Simulation summary

DFT (r2SCAN) run on Ag2SO4 (disilver sulfate) in No. 121 finished: maximum thickness-shear electromechanical coupling coefficient k² = 4.5 %, maximum e_31,f of a clamped film = 0.16 C/m2, largest energy harvesting figure of merit e_31,f²/ε = 0.32 GPa
r²SCAN+rVV10 run on AlSiS in No. 166 (remark: without LO-TO splitting) finished: highest phonon wavenumber at q = 0 (without LO–TO splitting) = 525 1/cm
DFT (r2SCAN) run on CuGaSeS in No. 24, T = 600 K finished: lattice thermal conductivity along the a axis = 3.0 W m-1 K-1, LTC along the b-axis = 3.2 W m-1 K-1, c-axis phonon thermal conductivity k_ph = 3.1 W m-1 K-1
DFT (r2SCAN) run on NbAs (niobium monoarsenide) in No. 109, T = 300 K (remark: metallic, and in good metals electrons carry most of the heat; the lattice part leaves out scattering by electrons, so may be too high) finished: lattice thermal conductivity along the a axis = 59 W m-1 K-1, LTC along the b-axis = 59 W m-1 K-1, c-axis phonon thermal conductivity k_ph = 30 W m-1 K-1
r²SCAN+rVV10 run on AsSeS in No. 4 finished: E_f = -0.1 eV per atom
DFT (r2SCAN) run on LaPtGe in No. 109 finished: orientation-averaged linear CTE (1000 K) = 10.1 ×10⁻⁶ K⁻¹, orientation-averaged linear CTE (1300 K) = 10.2 ×10⁻⁶ K⁻¹
DFT (r2SCAN) run on CuInZrS3 in No. 63 finished: frequency of the most intense IR-active phonon = 148 1/cm, intensity of the strongest IR band = 1484 km/mol, total infrared intensity = 4136 km/mol, highest polar longitudinal optical phonon frequency = 328 1/cm
HSE06 + spin-orbit coupling run on LaYO3 in Ibca, holes (remark: The holes are so heavy that they may hop rather than move in bands, which the calculation assumes) finished: (PF/τ)_max (300 K) = 7.6 ×10¹⁰ W/(m K² s), (PF/τ)_max (600 K) = 9.8 ×10¹⁰ W/(m K² s), (PF/τ)_max (900 K) = 11 ×10¹⁰ W/(m K² s)
DFT (r2SCAN) run on PbCuAsO4 in P-1, at 300 K finished: median heat-carrier speed in the least thermally conductive direction = 1.0 km/s, median lifetime of the phonons responsible for heat conduction along the hardest heat-flow direction = 10 ps
r²SCAN + spin-orbit coupling run on NdRh3C in No. 221, hole transport (remark: The undoped crystal's own electrons and holes change the coefficient by 10 μV/K or more up to 10²¹ per cm³ at 300 K, up to 10²¹ at 600 K and up to 10²¹ at 900 K, and the second set's often at heavier doping and lower temperature too. Those values, of which some even have their sign reversed, hang on the overlap, and on giving electrons and holes the same relaxation time. r2SCAN can close a real gap. In the DFT code and without spin-orbit coupling, HSE06 gives these bands no gap) finished: thermopower at 900 K for a doping level of 1e+18 cm⁻³ = -13 μV K⁻¹, thermopower at 900 K for a doping level of 1e+19 cm⁻³ = -13 μV K⁻¹, thermopower at 900 K for a doping level of 1e+20 cm⁻³ = -12 μV K⁻¹, thermopower at 900 K for a doping level of 1e+21 cm⁻³ = 1 μV K⁻¹
r²SCAN+U run on Ni2GaSbO6 in No. 146 finished: √⟨u_c²⟩ of Ni at 298 K = 0.064 Å, rms displacement of Ni perpendicular to c at 298 K = 0.060 Å, √⟨u_c²⟩ of Ga at 298 K = 0.064 Å, rms displacement of Ga perpendicular to c at 298 K = 0.060 Å, √⟨u_c²⟩ of Sb at 298 K = 0.052 Å, rms displacement of Sb perpendicular to c at 298 K = 0.050 Å
DFT (r2SCAN) run on BaSiO3 in C2/c finished: F_vib(50 K) = 77 meV atom⁻¹, F_vib(100 K) = 75 meV atom⁻¹, F_vib(200 K) = 65 meV atom⁻¹, F_vib(298 K) = 47 meV atom⁻¹, F_vib(600 K) = -42 meV atom⁻¹, F_vib(1000 K) = -212 meV atom⁻¹
DFT (r2SCAN) run on Sr2GeAsN in No. 11, T = 300 K finished: median mean free path of heat-carrying phonons = 15 nm, median group speed of heat-conducting phonon modes = 2.1 km/s, median phonon scattering time for heat-carrying modes = 7.1 ps
hybrid DFT (HSE06) run on Ag2GaAlO4 in P-3m1, Ag 3d5/2 core level finished: E_B measured from E_VBM = 365.05 eV
r²SCAN + spin-orbit coupling run on InAlO2 in No. 166 (remark: The undoped crystal's own electrons and holes change the coefficient by 10 μV/K or more up to 10¹⁸ per cm³ at 300 K, up to 10¹⁹ at 600 K and up to 10¹⁹ at 900 K, and the second set's often at heavier doping and lower temperature too. Those values hang on the gap, and on giving electrons and holes the same relaxation time. r2SCAN usually makes a gap too narrow. HSE06 gives these bands a gap of 0.38 eV) finished: intrinsic S at 300 K = 327 μV K⁻¹, intrinsic S at 600 K = 156 μV K⁻¹, intrinsic S at 900 K = 92 μV K⁻¹
DFT (r2SCAN) run on Sr5Au2O8 in I4/mmm finished: maximum phonon wavenumber = 629 1/cm, zone-center wavenumber ν_LO of the highest longitudinal mode = 619 1/cm, first moment of the normalized phonon density of states = 268 1/cm, Debye characteristic temperature from the first moment of the phonon spectrum = 515 K, widest gap in the phonon density of states = 38 1/cm, zero-point energy = 49.9 meV atom⁻¹
DFT (r2SCAN) run on Zn5Se4S in No. 160 finished: maximum thickness-shear electromechanical coupling coefficient k² = 0.0 %, maximum e_31,f of a clamped film = 0.02 C/m2, largest energy harvesting figure of merit e_31,f²/ε = 0 GPa
DFT (r2SCAN) run on CuGa5S8 in P-42m (remark: signs depend on the cell's orientation) finished: ionic contribution to the clamped EO tensor element r41 = 0.74 pm/V, ionic contribution to the clamped EO tensor element r63 = -0.05 pm/V
DFT (r2SCAN) run on Mg2ZnF6 in No. 58, T = 600 K finished: median mean free path of heat-carrying phonons = 11 nm, median group speed of heat-conducting phonon modes = 2.8 km/s, median phonon scattering time for heat-carrying modes = 3.4 ps
r²SCAN + spin-orbit coupling run on Ba4Bi2O in No. 11 (remark: The undoped crystal's own electrons and holes change the coefficient by 10 μV/K or more up to 10¹⁸ per cm³ at 600 K and up to 10¹⁹ at 900 K, and the second set's often at heavier doping and lower temperature too. Those values hang on the gap, and on giving electrons and holes the same relaxation time. r2SCAN usually makes a gap too narrow. HSE06 gives these bands a gap of 0.61 eV) finished: intrinsic carrier density at 300 K = 3.9e+13 per cm³, intrinsic carrier density at 600 K = 8.2e+16 per cm³, intrinsic carrier density at 900 K = 1.7e+18 per cm³
r²SCAN + spin-orbit coupling run on KBiS2 in R-3m (remark: The undoped crystal's own electrons and holes change the coefficient by 10 μV/K or more up to 10¹⁸ per cm³ at 900 K, and the second set's often at heavier doping and lower temperature too. Those values hang on the gap, and on giving electrons and holes the same relaxation time. r2SCAN usually makes a gap too narrow. HSE06 gives these bands a gap of 1.54 eV) finished: relaxation-time-normalized electrical conductivity of the undoped crystal at 900 K = 0.012 ×10¹⁸ per Ω m s
r²SCAN + spin-orbit coupling run on Sc2In4O9 in No. 165, electron carriers finished: thermopower at 600 K for a doping level of 1e+18 cm⁻³ = -440 μV K⁻¹, thermopower at 600 K for a doping level of 1e+19 cm⁻³ = -248 μV K⁻¹, thermopower at 600 K for a doping level of 1e+20 cm⁻³ = -92 μV K⁻¹
DFT (r2SCAN) run on trirutile-type magnesium ditantalate finished: orientation-averaged linear CTE (100 K) = 3.2 ×10⁻⁶ K⁻¹, orientation-averaged linear CTE (200 K) = 5.5 ×10⁻⁶ K⁻¹, orientation-averaged linear CTE (300 K) = 6.9 ×10⁻⁶ K⁻¹, orientation-averaged linear CTE (400 K) = 7.6 ×10⁻⁶ K⁻¹, orientation-averaged linear CTE (500 K) = 8.0 ×10⁻⁶ K⁻¹, orientation-averaged linear CTE (700 K) = 8.4 ×10⁻⁶ K⁻¹
DFT (r2SCAN) run on Nb10Ga6C in No. 162 finished: Nb-projected ⟨ω_ph⟩ = 180 1/cm, Ga-projected ⟨ω_ph⟩ = 193 1/cm, C-projected ⟨ω_ph⟩ = 513 1/cm